DFT results

With r2SCAN+rVV10, we obtain for Au2Sn2O3 (space group P1) a crystal density of 10.95 g/cm³, an energy above the convex hull of competing phases of 46 meV atom⁻¹ and a cohesive energy of 4.53 eV per atom.
Calculations on orthorhombic NiFeHfO5 (space group Cmc21, no. 36) with r2SCAN+U yield a crystal density of 6.46 g/cm³ and an energy above the convex hull of competing phases of 149 meV atom⁻¹.
Calculations on monoclinic Y2IrGe2 (space group C2/m, no. 12) with r²SCAN yield a crystal density of 8.26 g/cm³, an energy above the convex hull of competing phases of -9 meV atom⁻¹, a cohesive energy of 5.64 eV per atom and a D(E_F) of 0.39 per eV per atom.
Calculations on cubic Mn3Al2C (space group P4132, no. 213) with r²SCAN yield a crystal density of 5.46 g/cm³, a cohesive energy of 4.27 eV per atom and a D(E_F) of 0.249 per eV per atom.
With r²SCAN, we obtain for MoCoSi (space group Cmcm) a crystal density of 8.45 g/cm³, a cohesive energy of 5.43 eV per atom and a D(E_F) of 0.622 per eV per atom.
With r²SCAN, we obtain for cubic CoNi7 (space group Fm-3m, no. 225) a crystal density of 9.23 g/cm³, an energy above the convex hull of competing phases of 11 meV atom⁻¹, a cohesive energy of 4.66 eV per atom and a D(E_F) of 1.00 per eV per atom.
Calculations on orthorhombic PdGeS3 (space group Pnnm, no. 58) with rev-vdW-DF2 yield a crystal density of 4.06 g/cm³ and an energy above the convex hull of competing phases of 12 meV atom⁻¹. As measured, PdGeS3 (monoclinic) has a density of 4.298 g/cm³ (X-ray density).
Calculations on monoclinic ScGa3O3 (space group C2/m, no. 12) with r²SCAN yield a crystal density of 5.02 g/cm³, an energy above the convex hull of competing phases of 107 meV atom⁻¹, a cohesive energy of 5.04 eV per atom and a D(E_F) of 0.06 per eV per atom.
Calculations on orthorhombic CuTiSbS4 (space group Pnma, no. 62) with r2SCAN+rVV10 yield a crystal density of 4.12 g/cm³, an energy above the convex hull of competing phases of 51 meV atom⁻¹, a cohesive energy of 4.25 eV per atom and a D(E_F) of 0.29 per eV per atom.
With r2SCAN+U, we obtain for monoclinic (NH4)3Cu4F11 (space group C2, no. 5) a crystal density of 3.06 g/cm³ and an energy above the convex hull of competing phases of 28 meV atom⁻¹.
With r2SCAN+rVV10, we obtain for tetragonal ordered PdSe0.5S0.5 (space group P42/mcm, no. 132) (nonmagnetic calculation) a crystal density of 6.71 g/cm³, a cohesive energy of 4.05 eV per atom and a D(E_F) of 0.146 per eV per atom.
With r²SCAN, we obtain for tetragonal TaMoO (space group P4/mmm, no. 123) a crystal density of 12.61 g/cm³, an energy above the convex hull of competing phases of 739 meV atom⁻¹, a cohesive energy of 6.28 eV per atom and a D(E_F) of 0.59 per eV per atom.
With r²SCAN, we obtain for tetragonal W2Fe8Si5 (space group P42/mnm, no. 136) a crystal density of 8.75 g/cm³, a cohesive energy of 5.23 eV per atom and a D(E_F) of 0.502 per eV per atom.
With r²SCAN, we obtain for NaTiHg (space group P21/c) a crystal density of 6.70 g/cm³, an energy above the convex hull of competing phases of 62 meV atom⁻¹, a cohesive energy of 2.20 eV per atom and a D(E_F) of 0.58 per eV per atom.
With r²SCAN, we obtain for orthorhombic CaGa5Si3 (space group Cmcm, no. 63) a crystal density of 4.48 g/cm³, an energy above the convex hull of competing phases of 139 meV atom⁻¹, a cohesive energy of 3.46 eV per atom and a D(E_F) of 0.20 per eV per atom.
Calculations on monoclinic GeS3 (space group C2, no. 5) with r2SCAN+rVV10 yield a crystal density of 2.89 g/cm³, an energy above the convex hull of competing phases of 13 meV atom⁻¹ and a cohesive energy of 3.61 eV per atom. In experiments on GeS3 (amorphous), the density is 2.5 g/cm³.
Calculations on inverse spinel copper cobaltite (space group Imma, no. 74) with r2SCAN+U yield a crystal density of 5.98 g/cm³, an energy above the convex hull of competing phases of 46 meV atom⁻¹ and a D(E_F) of 0.01 per eV per atom.
With r²SCAN, we obtain for hexagonal CrGe3 (space group P6/mmm, no. 191) (nonmagnetic calculation) a crystal density of 6.11 g/cm³, a cohesive energy of 3.48 eV per atom and a D(E_F) of 0.527 per eV per atom.
With r²SCAN, we obtain for monoclinic Zr2TiO6 (space group Pc, no. 7) a crystal density of 5.33 g/cm³, an energy above the convex hull of competing phases of 16 meV atom⁻¹ and a cohesive energy of 7.27 eV per atom.
With r2SCAN+rVV10, we obtain for monoclinic GeS4 (space group P21/c, no. 14) (nonmagnetic calculation) a crystal density of 2.52 g/cm³ and a cohesive energy of 3.50 eV per atom.
With r²SCAN, we obtain for triclinic Ag2MnCO2F6 (space group P-1, no. 2) a crystal density of 3.86 g/cm³, an energy above the convex hull of competing phases of 24 meV atom⁻¹ and a cohesive energy of 4.14 eV per atom.
With r²SCAN, we obtain for CdGa2O2 (space group Cmc21) a crystal density of 4.79 g/cm³, an energy above the convex hull of competing phases of 181 meV atom⁻¹ and a cohesive energy of 3.72 eV per atom.
Calculations on La3AgO5 (space group P21/m) with r²SCAN yield a crystal density of 6.18 g/cm³, an energy above the convex hull of competing phases of 30 meV atom⁻¹ and a cohesive energy of 6.29 eV per atom.
With r²SCAN, we obtain for TaMo2C2 (space group Cmcm) a crystal density of 10.96 g/cm³, an energy above the convex hull of competing phases of 59 meV atom⁻¹, a cohesive energy of 7.19 eV per atom and a D(E_F) of 0.38 per eV per atom.